Calculated properties

Calculations on the loss of one H atom from adsorbed CH3CH2CH2CH2 to the Ru(10-11) surface, leaving CH3CH2CH2CH* and H* with harmonic transition-state theory on RPBE//rev-vdW-DF2 yield a log10 of the forward rate constant in s⁻¹ (200 °C) of 10.0, a log10 of the forward rate constant in s⁻¹ (300 °C) of 10.6, a log10 of the forward rate constant in s⁻¹ (400 °C) of 11.0 and a log10 of the backward rate constant in s⁻¹ (300 °C, per site at unit coverages) of 5.0.
With harmonic transition-state theory on optB88-vdW//rev-vdW-DF2, we obtain for the reaction Mo(N(CH3)2)2* + O* → Mo(CH3NCH2)(N(CH3)2)* + OH* on Mo(321) (remark: the same calculation in rev-vdW-DF2 missed its lab check on barriers) a log10 of the forward rate constant in s⁻¹ (200 °C, per site at unit coverages) of 1.0, a log10 of the forward rate constant in s⁻¹ (300 °C, per site at unit coverages) of 3.0, a log10 of the forward rate constant in s⁻¹ (400 °C, per site at unit coverages) of 4.4 and a log10 of the backward rate constant in s⁻¹ (300 °C, per site at unit coverages) of 2.4.
With harmonic transition-state theory on rev-vdW-DF2, we obtain for the reaction RhCl(CO)2* + H* → Rh(CO)2* + HCl* on Rh(111) precovered with 6.0 H per nm² (1.01 nm² of surface per periodic cell) (remark: this method missed its lab check on clean surfaces' barriers; only an estimate, as no saddle converged; may be too fast, as any rise to the separated fragments isn't counted) a log10 of the forward rate constant in s⁻¹ (200 °C, per site at unit coverages) of -2.9, a log10 of the forward rate constant in s⁻¹ (300 °C, per site at unit coverages) of 0.3 and a log10 of the forward rate constant in s⁻¹ (400 °C, per site at unit coverages) of 2.5.